DFT results

| Compound | Space group | Functional | Shear modulus [GPa] | Tensile modulus [GPa] |
|---|---|---|---|---|
| Er3AsS2 | P-3m1 | r²SCAN | 60 | 150 |
| Ce-Rh-Zn compound CeRh4Zn3 | R-3m | r²SCAN | 40 | 111 |
| Zr2Ta2C3 (zirconium tantalum carbide) | R-3m | r²SCAN | 169 | 412 |
| Ca2Ge3O8 | C2/m | r2SCAN+U | 64 | 168 |